DFT results

ordered Cd0.2Hg0.8S in I-4m2, tetragonal was studied in Stillinger-Weber (force field), where its VRH shear modulus G equals 27.25 GPa, its modulus of elasticity (Hill average) equals 71.99 GPa, its elastic constant C11 equals 106.4 GPa, its elastic constant C12 equals 40.92 GPa, its elastic constant C13 equals 53.17 GPa and its elastic constant C33 equals 95.53 GPa.

Within r2SCAN+D3(BJ), HfS6Sn2 in P-3m1, trigonal (under biaxial strain of -1% in the (0001) plane) is found to have a conduction-band effective mass of 0.53 mₑ.

Experimentally, CdS (phase not stated) has a band gap of 2.42 eV (direct, bulk). cadmium(II) sulfide (CdS) in P6_3mc, hexagonal was studied in GLLB-SC, where its theoretical energy band gap equals 2.40 eV.

Within DFT (LDA), ordered Ga0.5Al0.5Sb in P3m1, trigonal (+1.5% strain applied along the [1-100] axis) is found to have an a-axis length of 4.338 Å, a length of lattice vector c of 7.066 Å, a density of 4.954 g/cm^3, an average nearest-neighbor distance of 2.638 Å, a minimum first-shell coordination distance d_min of Al of 2.644 Å and a maximum distance from Al to its first-shell neighbors of 2.666 Å.